NbNiSe3 [P2_1/m, monoclinic] by r²SCAN+rVV10 → mean interband ε2 from 800 to 2500 nm 18
Ta2Al3 [Fdd2, orthorhombic] by r²SCAN → mean interband ε2 from 800 to 2500 nm 32
Ca3CuZn8 [R3m] by r²SCAN → mean interband ε2 from 800 to 2500 nm 53
YMgGa3 [Cmcm] by r²SCAN → mean interband ε2 from 800 to 2500 nm 21